First-principles data

rhombohedral HfSH2 [R-3m]; optB88-vdW; energy of formation: -0.93 eV per atom
cubic PbNiFe2 [F-43m]; vdW-DF; energy of formation: 0.40 eV per atom
AgInS2 [Pmn21]; rev-vdW-DF2; energy of formation: -0.44 eV per atom
rhombohedral In7As4Sb3 [R3m]; PBEsol; energy of formation: -0.12 eV per atom
tetragonal Ni5Cr [P4/mmm]; MACE-MPA-0 (machine-learned potential); energy of formation: 0.02 eV per atom
tetragonal copper(I) tetrachloroaluminate [I-4]; PET-MAD-S 1.6 (machine-learned potential); energy of formation: -1.40 eV per atom
BaSrLaRuO6 [R3]; MACE-MPA-0 (machine-learned potential) (remark: not the ground state); energy of formation: -2.51 eV per atom
karrooite (MgTi2O5) [Cmcm]; SevenNet-0+D3(BJ) (machine-learned potential); energy of formation: -3.07 eV per atom [experiment: formation enthalpy = -2508.1 kJ/mol (298 K)]